Calculated properties

Compound & Symmetry & System & Functional & Remark & Result \\
\hline
an isolated pair of neutral Ca and Hg atoms & - & lowest electronic state found, relative to the separate atoms & scalar-relativistic MP2 & not checked against measurements & interaction energy (1.8 Å apart) 10.01 eV; interaction energy (2 Å apart) 5.537 eV; interaction energy (2.2 Å apart) 2.969 eV; interaction energy (2.4 Å apart) 1.530 eV; interaction energy (2.6 Å apart) 0.742 eV; interaction energy (2.8 Å apart) 0.318 eV \\
gas-phase EI fragmentation pathway IrOF$_4$ + e⁻ → IrOF$_3$ + F⁺ + 2e⁻ & - & - & r²SCAN-D4//ωB97X-D3(BJ) & not checked against measurements & thermochemical threshold energy at 0 K 20.43 eV \\
SiGe (space group F-43m) doped with 3.7×10²⁰ cm⁻³ B occupying 1.56% of the Si sublattice & - & ordered alloy, periodic array of neutral dopants, at the undoped r2SCAN lattice, no spin-orbit coupling & DFT (r2SCAN) & not checked against measurements & Fermi level below the valence band edge 0.190 eV; Fermi level below the conduction band edge 0.953 eV \\
BN & F-43m & vacancy of B, charge 0, spin 3/2, about Td symmetry, nucleus: B with 4 N at 1.56 Å, 2.88 Å from the atom with the most spin, mean of 12 alike & PBEsol on HSE06 geometries & - & isotropic ¹¹B hyperfine coupling a -0.71 MHz; axial ¹¹B hyperfine coupling b (A∥ = a + 2b) 0.28 MHz; quadrupole coupling eQVzz/h of ¹¹B 0.01 MHz; net spin on the atom (in its Voronoi cell) -0.001 electrons \\